First-principles data

Crystal	Space group	System	Method	Result
Ta2MgCa3N6	C2/m	-	DFT-r2SCAN	calculated band gap Eg 1.2 eV
ordered Na0.5Li0.5MoOBrF4	P-1	(100) surface	r2SCAN+rVV10	E_surf 0.2 J m-2